We ran LDA on AlBNAs (space group R3m) and found that its DOS within ~0.2 eV of E$_{F}$ is 0.146 states/eV per atom.

When L10 PdPt is calculated with PBEsol, the DOS within ~0.2 eV of E$_{F}$ is 1.787 states/eV per atom, the ⟨v$_{F}$⟩ is 3.437 10⁵ m/s, the Voigt–Reuss–Hill shear modulus is 70.82 GPa, the VRH-averaged elastic modulus E is 194.1 GPa, the elastic stiffness c11 is 370.1 GPa and the elastic stiffness c12 is 166.5 GPa.

We ran PBEsol on MoGeSi (space group I4mm) (-1% biaxial strain in the (001) plane) and found that its DOS within ~0.2 eV of E$_{F}$ is 0.138 states/eV per atom, its E$_{strain}$ is 4.148 meV atom⁻¹ and its average in-plane stress (σ$_{xx}$ + σ$_{yy}$)/2 (tensile > 0) is -4.673 GPa.

When BiFeO$_{3}$ (BFO) (space group R3c) ((0001) in-plane biaxial strain of +1%, no out-of-plane cell relaxation) is calculated with PBEsol (remark: not the ground state), the DOS within ~0.2 eV of E$_{F}$ is 0.622 states/eV per atom, the electron spin polarization in an energy window around E$_{F}$ is -59.35 %, the maximum site-projected spin moment is 2.902 Bohr magnetons and the average in-plane stress (σ$_{xx}$ + σ$_{yy}$)/2 (tensile > 0) is 3.050 GPa. Experimentally, unstrained BiFeO3 (R3c) has an ordered moment of 3.8 μB (for Fe, approximate).

We ran rVV10 on In$_{2}$CN (space group R-3m) and found that its DOS within ~0.2 eV of E$_{F}$ is 0.365 states/eV per atom.

When Ni$_{2}$CuSn (space group F-43m) (at 6 GPa) is calculated with r2SCAN+rVV10, the DOS within ~0.2 eV of E$_{F}$ is 0.503 states/eV per atom and the ⟨v$_{F}$⟩ is 6.723 10⁵ m/s.

When Pb2Si (space group Imm2) (at 4 GPa) is calculated with WC, the DOS within ~0.2 eV of E$_{F}$ is 0.158 states/eV per atom.

We ran LDA on PdPtSi$_{2}$ (space group P2$_{1}$/m) and found that its DOS within ~0.2 eV of E$_{F}$ is 0.267 states/eV per atom.

We ran PBE+D3(BJ) on InSbSe$_{3}$ (space group C2/m) and found that its DOS within ~0.2 eV of E$_{F}$ is 0.195 states/eV per atom.

We ran PBE on PbRu$_{2}$SnO$_{6}$ (space group P4/mmm) and found that its DOS within ~0.2 eV of E$_{F}$ is 0.963 states/eV per atom.

We ran LDA (VWN) on ReSSe (space group R3m) and found that its DOS within ~0.2 eV of E$_{F}$ is 0.697 states/eV per atom and its ⟨v$_{F}$⟩ is 3.511 10⁵ m/s.

We ran PBE on Ti3Se2Te4 (space group P3m1) and found that its DOS within ~0.2 eV of E$_{F}$ is 0.420 states/eV per atom.